compound & system & method & remark & result \\
\hline
amorphous Ta2O5 with 4.7 OH per nm² & reaction O-H* + O-AlEt2* → (O)2AlEt* + C2H6 (later ligand exchange; following O-H* + AlEt3 → O-AlEt2* + C2H6; the grafted Al is bonded to one O and one OH of the surface), 1.27 nm² cell & HSE06-D3(BJ)//r2SCAN+rVV10 & r2SCAN+rVV10 missed its lab check on barriers; one patch of a glass that a learned potential made & activation barrier 1.08 eV; reverse barrier (from the adsorbed products) 1.66 eV \\
pristine In$_{0.5}$Ga$_{0.5}$As (110) facet & Cl atom (bonded to Mo, and to In of the surface) of intact adsorbed MoO2Cl2, adsorption density 0.69 nm⁻² & HSE06 ΔSCF on r2SCAN+rVV10 geometries & its lab check passed, but had no case like this; the alloy is an ordered stand-in & core-level Cl 2p3/2 binding energy (from the vacuum level of the adsorbate-free surface, calibrated to one measured line) 203.70 eV \\